r²SCAN gives heavily calcium-doped InP (F-43m, 1.2×10²¹ dopant atoms/cm³ on 6.25% of the indium sites) (ordered doping with neutral centers, lattice parameters constrained to undoped r2SCAN+rVV10 values, excluding spin-orbit coupling) (remark: the same calculation in HSE06 missed its lab check) a calculated change in the band gap (undoped host with as many holes in jellium) of 0.024 eV, a rise of the absorption edge (undoped host with as many holes in jellium) of 0.541 eV, an optical effective mass (undoped host with as many holes in jellium) of 0.547 m_e and a unscreened plasma energy (undoped host with as many holes in jellium) of 1.76 eV.
r²SCAN gives CdTe (F-43m) with Cl on 3.12% of the Te sites (4.5×10²⁰ cm⁻³) (periodic array of neutral dopants, at the undoped r2SCAN+rVV10 lattice, no spin-orbit coupling) (remark: the same calculation in HSE06 missed its lab check) a calculated change in the band gap (undoped host with as many electrons in jellium) of -0.011 eV.
LAK on r2SCAN geometries predicts that heavily Cd-doped InAlP2 (P-4m2) with 3.12% substitution on the Al sublattice (3.4×10²⁰ cm⁻³) (ordered alloy supercell, periodic charge-neutral doping, pristine r2SCAN lattice constants, SOC not included) (remark: the same calculation in HSE06 missed its lab check) has a calculated change in the band gap (undoped host with as many holes in jellium) of 0.012 eV, an optical effective mass (undoped host with as many holes in jellium) of 0.637 m_e and a unscreened plasma energy (undoped host with as many holes in jellium) of 0.858 eV.
TASK on r2SCAN geometries predicts that the F-43m GaSb host with silicon incorporated at 3.12% of the gallium lattice positions (5.5×10²⁰ cm⁻³) (ordered doping with neutral centers, lattice parameters constrained to undoped r2SCAN+rVV10 values, excluding spin-orbit coupling) (remark: the same calculation in HSE06 missed its lab check) has a calculated change in the band gap (undoped host with as many electrons in jellium) of -0.003 eV.
LAK on r2SCAN geometries gives Zn2SnO4 (P4122) doped with 1.5×10^21 cm^-3 Ta on Sn sites (12.5% substitution) (periodic charge-neutral doping, pristine r2SCAN lattice constants, SOC not included) (remark: the same calculation in HSE06 missed its lab check) a calculated change in the band gap (undoped host with as many electrons in jellium) of -0.008 eV, a rise of the absorption edge (undoped host with as many electrons in jellium) of 1.353 eV, an optical effective mass (undoped host with as many electrons in jellium) of 0.465 m_e and a unscreened plasma energy (undoped host with as many electrons in jellium) of 2.14 eV.
r²SCAN predicts that heavily zinc-doped AlP (F-43m, 1.5×10²¹ dopant atoms/cm³ on 6.25% of the aluminum sites) (periodic charge-neutral doping, pristine r2SCAN lattice constants, SOC not included) (remark: the same calculation in HSE06 missed its lab check) has a calculated change in the band gap (undoped host with as many holes in jellium) of 0.053 eV, an optical effective mass (undoped host with as many holes in jellium) of 0.672 m_e and a unscreened plasma energy (undoped host with as many holes in jellium) of 1.77 eV.
r2SCAN on r2SCAN+rVV10 geometries gives MoTe2 (2H polytype, P63/mmc) containing 4.1×10²⁰ V atoms per cm³ on 3.12% of its Mo lattice sites (layered bulk, neutral dopants in a periodic supercell, undoped r2SCAN+rVV10 lattice parameters, without SOC) (remark: the same calculation in HSE06 missed its lab check) a calculated change in the band gap (undoped host with as many holes in jellium) of 0.004 eV.
LAK on r2SCAN geometries predicts that GaAlAs2 (P-4m2) with Cd on 3.12% of the Al sites (3.4×10²⁰ cm⁻³) (ordered alloy, periodic array of neutral dopants, at the undoped r2SCAN lattice, no spin-orbit coupling) (remark: the same calculation in HSE06 missed its lab check) has a calculated change in the band gap (undoped host with as many holes in jellium) of 0.004 eV, a rise of the absorption edge (undoped host with as many holes in jellium) of 0.156 eV, an optical effective mass (undoped host with as many holes in jellium) of 0.484 m_e and a unscreened plasma energy (undoped host with as many holes in jellium) of 0.988 eV.
LAK on r2SCAN geometries gives wz-CdS (P6_3mc) with 1.39% Ga substitution on the Cd sublattice, 2.8×10²⁰ cm⁻³ (ordered doping with neutral centers, lattice parameters constrained to undoped r2SCAN+rVV10 values, excluding spin-orbit coupling) (remark: the same calculation in HSE06 missed its lab check) a calculated change in the band gap (undoped host with as many electrons in jellium) of 0.000 eV, a rise of the absorption edge (undoped host with as many electrons in jellium) of 0.715 eV, an optical effective mass (undoped host with as many electrons in jellium) of 0.317 m_e and a unscreened plasma energy (undoped host with as many electrons in jellium) of 1.10 eV.
LAK on r2SCAN geometries predicts that heavily lithium-doped ZnTe (F-43m, 1.1×10²¹ dopant atoms/cm³ on 6.25% of the zinc sites) (ordered doping with neutral centers, lattice parameters constrained to undoped r2SCAN+rVV10 values, excluding spin-orbit coupling) (remark: the same calculation in HSE06 missed its lab check) has a calculated change in the band gap (undoped host with as many holes in jellium) of 0.005 eV, a rise of the absorption edge (undoped host with as many holes in jellium) of 0.458 eV, an optical effective mass (undoped host with as many holes in jellium) of 0.552 m_e and a unscreened plasma energy (undoped host with as many holes in jellium) of 1.67 eV.
TASK on r2SCAN geometries gives Br:CdS in the wurtzite (P6₃mc) phase at [Br] = 1.2×10²¹ cm⁻³ (6.25% of the S sites) (ordered doping with neutral centers, lattice parameters constrained to undoped r2SCAN+rVV10 values, excluding spin-orbit coupling) (remark: the same calculation in HSE06 missed its lab check) a calculated change in the band gap (undoped host with as many electrons in jellium) of -0.106 eV, a rise of the absorption edge (undoped host with as many electrons in jellium) of 1.230 eV, an optical effective mass (undoped host with as many electrons in jellium) of 0.521 m_e and a unscreened plasma energy (undoped host with as many electrons in jellium) of 1.82 eV.
r²SCAN gives cubic SrTiO3 (Pm-3m) with Cl on 4.17% of the O sites (2.1×10²¹ cm⁻³) (periodic array of neutral dopants, at the undoped r2SCAN lattice, no spin-orbit coupling) (remark: the same calculation in HSE06 missed its lab check; forms that distort the whole host were lower) a calculated change in the band gap (undoped host with as many electrons in jellium) of 0.177 eV, an optical effective mass (undoped host with as many electrons in jellium) of 0.790 m_e and a unscreened plasma energy (undoped host with as many electrons in jellium) of 1.91 eV.
r²SCAN gives GaP (F-43m) with Sn on 1.56% of the Ga sites (3.9×10²⁰ cm⁻³) (periodic array of neutral dopants, at the undoped r2SCAN lattice, no spin-orbit coupling) (remark: the same calculation in HSE06 missed its lab check) a calculated change in the band gap (undoped host with as many electrons in jellium) of -0.004 eV.
TASK on r2SCAN geometries predicts that InAlP2 (P-4m2) at a substitutional Zn doping level of 1.4×10²¹/cm³ (12.5% of Al positions) (ordered alloy supercell, periodic charge-neutral doping, pristine r2SCAN lattice constants, SOC not included) (remark: the same calculation in HSE06 missed its lab check; the band edge that is followed isn't the host's outermost in this method) has a calculated change in the band gap (undoped host with as many holes in jellium) of 0.064 eV.
LAK on r2SCAN geometries gives Zn2SnO4 (P4122) with Sb on 25% of the Sn sites (3.1×10²¹ cm⁻³) (periodic array of neutral dopants, at the undoped r2SCAN lattice, no spin-orbit coupling) (remark: the same calculation in HSE06 missed its lab check) a calculated change in the band gap (undoped host with as many electrons in jellium) of -0.020 eV, a rise of the absorption edge (undoped host with as many electrons in jellium) of 1.897 eV, an optical effective mass (undoped host with as many electrons in jellium) of 0.571 m_e and a unscreened plasma energy (undoped host with as many electrons in jellium) of 2.73 eV.
HSE06 on r2SCAN geometries gives SiGe (F-43m) with Zn on 3.12% of the Ge sites (7.3×10²⁰ cm⁻³) (ordered alloy, periodic array of neutral dopants, at the undoped r2SCAN lattice, no spin-orbit coupling) (remark: this method missed its lab check) a calculated change in the band gap (undoped host with as many holes in jellium) of -0.012 eV, an optical effective mass (undoped host with as many holes in jellium) of 0.345 m_e and a unscreened plasma energy (undoped host with as many holes in jellium) of 2.42 eV.
r²SCAN gives heavily beryllium-doped GaSb (F-43m, 1.1×10²¹ dopant atoms/cm³ on 6.25% of the gallium sites) (ordered doping with neutral centers, lattice parameters constrained to undoped r2SCAN+rVV10 values, excluding spin-orbit coupling) (remark: the same calculation in HSE06 missed its lab check) a calculated change in the band gap (undoped host with as many holes in jellium) of 0.001 eV, a rise of the absorption edge (undoped host with as many holes in jellium) of 0.710 eV, an optical effective mass (undoped host with as many holes in jellium) of 0.350 m_e and a unscreened plasma energy (undoped host with as many holes in jellium) of 2.08 eV.
TASK on r2SCAN geometries predicts that InAlP2 (P-4m2) with C on 1.56% of the P sites (3.4×10²⁰ cm⁻³) (ordered alloy, periodic array of neutral dopants, at the undoped r2SCAN lattice, no spin-orbit coupling) (remark: the same calculation in HSE06 missed its lab check; the band edge that is followed isn't the host's outermost in this method) has a calculated change in the band gap (undoped host with as many holes in jellium) of 0.016 eV.
r²SCAN gives GaAlAs2 (P-4m2) with Se on 6.25% of the As sites (1.4×10²¹ cm⁻³) (ordered alloy, periodic array of neutral dopants, at the undoped r2SCAN lattice, no spin-orbit coupling) (remark: the same calculation in HSE06 missed its lab check) a calculated change in the band gap (undoped host with as many electrons in jellium) of -0.006 eV.
TASK on r2SCAN geometries gives cubic BN (F-43m) doped with Sn on 3.12% of the B sites (2.7×10²¹ cm⁻³) (periodic charge-neutral doping, pristine r2SCAN lattice constants, SOC not included) (remark: the same calculation in HSE06 missed its lab check) a calculated change in the band gap (undoped host with as many electrons in jellium) of -0.060 eV, an optical effective mass (undoped host with as many electrons in jellium) of 0.418 m_e and a unscreened plasma energy (undoped host with as many electrons in jellium) of 2.96 eV.
TASK on r2SCAN geometries predicts that Si3Ge (P-4m2) with Zn on 6.25% of the Ge sites (7.5×10²⁰ cm⁻³) (ordered alloy, periodic array of neutral dopants, at the undoped r2SCAN lattice, no spin-orbit coupling) (remark: the same calculation in HSE06 missed its lab check) has a calculated change in the band gap (undoped host with as many holes in jellium) of 0.034 eV, an optical effective mass (undoped host with as many holes in jellium) of 0.346 m_e and a unscreened plasma energy (undoped host with as many holes in jellium) of 2.45 eV.
HSE06 on r2SCAN geometries predicts that heavily phosphorus-doped ZnTe (F-43m, 1.1×10²¹ dopant atoms/cm³ on 6.25% of the tellurium sites) (ordered doping with neutral centers, lattice parameters constrained to undoped r2SCAN+rVV10 values, excluding spin-orbit coupling) (remark: this method missed its lab check) has a calculated change in the band gap (undoped host with as many holes in jellium) of -0.010 eV, a rise of the absorption edge (undoped host with as many holes in jellium) of 0.460 eV, an optical effective mass (undoped host with as many holes in jellium) of 0.533 m_e and a unscreened plasma energy (undoped host with as many holes in jellium) of 1.70 eV.
LAK on r2SCAN geometries gives GaAlAs2 (P-4m2) with Mg on 3.12% of the Al sites (3.4×10²⁰ cm⁻³) (ordered alloy, periodic array of neutral dopants, at the undoped r2SCAN lattice, no spin-orbit coupling) (remark: the same calculation in HSE06 missed its lab check) a calculated change in the band gap (undoped host with as many holes in jellium) of 0.004 eV, a rise of the absorption edge (undoped host with as many holes in jellium) of 0.156 eV, an optical effective mass (undoped host with as many holes in jellium) of 0.484 m_e and a unscreened plasma energy (undoped host with as many holes in jellium) of 0.988 eV.
HSE06 on r2SCAN geometries predicts that MgZnO2 (Pmc21) with Si on 6.25% of the Mg sites (1.3×10²¹ cm⁻³) (ordered alloy, periodic array of neutral dopants, at the undoped r2SCAN lattice, no spin-orbit coupling) (remark: this method missed its lab check) has a calculated change in the band gap (undoped host with as many electrons in jellium) of -0.300 eV, a rise of the absorption edge (undoped host with as many electrons in jellium) of 1.419 eV, an optical effective mass (undoped host with as many electrons in jellium) of 0.548 m_e and a unscreened plasma energy (undoped host with as many electrons in jellium) of 2.58 eV.